First-principles data

MgVF$_6$ (#12), C2/m ordering, 100% unlike pairs; HISS; magnetic moment 0.12 μB per atom
Ti$_4$S$_5$Se$_2$Te (#156), fixed Mo$_4$S$_5$Se$_2$Te cell; r²SCAN+D3(BJ); magnetic moment 0.06 μB per atom
SnGeSi$_2$O$_8$ (#6), fixed TiGeSi$_2$O$_8$ cell; DD-r²SCANH; calculated E$_{gap}$ 6.30 eV
Sr$_2$RhCoSi$_2$ (#115), ε$_{biax}$ = +2.4% in the (001) plane; GGA-PBEsol (remark: doubtful); energy difference ΔE with respect to the unstrained lattice 10.34 meV atom⁻¹
LiVPtHg (#216), fixed LiVPtZn cell; HSE; B$_0$ 261 GPa
Ir3Fe (P63/mmc); GGA-PBEsol (remark: not the ground state); mean atomic volume 13.4 Å³ per atom
Ti$_2$Pd$_3$NiGe$_3$ (#38), ε$_{biax}$ = +3% in the (001) plane; SevenNet-l3i5 (machine-learned potential); mean atomic volume 15.9 Å³ per atom
Hf$_4$Fe$_4$Ir$_2$Rh$_2$AlIn$_3$ (#42); PBEsol+DMFT; largest local d moment surviving at long times in the paramagnet 0.315 μB; largest instantaneous d-shell magnetic moment 1.734 μB; ratio of the quasiparticle effective mass to the band mass 1.574
CdAsP (#5), under an applied pressure of 2 GPa; r²SCAN; length of lattice vector a 7.367 Å; b lattice parameter 5.607 Å; c 6.298 Å; mass density 5.843 g cm⁻³; mean NN distance 2.481 Å; shortest Cd–X distance (X in the first shell) 2.819 Å
Fe$_5$CoPd$_2$Ni$_2$ (#123), ε$_{biax}$ = -1% in the (001) plane; HISS; magnetic moment 1.98 μB per atom
BaSrHgP$_2$ (#36); GLLB-SC; electron effective mass m* 0.21 m_0
Zr$_2$Ru$_6$C (#225); LAK (remark: doubtful: it includes the strain energy of another functional's geometry); formation energy per atom -0.34 eV/atom
Lu6TaO12 (R-3), -3% biaxial strain in the (0001) plane; r²SCAN (remark: doubtful); energy difference ΔE with respect to the unstrained lattice 28.31 meV atom⁻¹
LiAgIn$_2$Se$_4$ (#82), ε$_{biax}$ = +1% in the (100) plane; PET-MAD-S 1.6 (machine-learned potential); energy difference ΔE with respect to the unstrained lattice 0.625 meV atom⁻¹; direction-averaged in-plane stress σ$_{ip}$ (positive for tension) 0.373 GPa
MgFeRh$_4$Al$_2$ (#123); r²SCAN+rVV10; mean atomic volume 13.4 Å³ per atom
TiCu$_2$ (#63), +1.5% [001] uniaxial strain; vdW-DF3-opt1; mean density of states in a window of roughly ±0.2 eV centred on E$_F$ 0.583 states/eV per atom